Cu3Au (I4/mmm), Cd_Cu defect (site 1 of 2), substitution level 1/24 | r2SCAN+SOC (remark: doubtful: it includes the strain energy of another functional's geometry) | substitutional energy 0.21 eV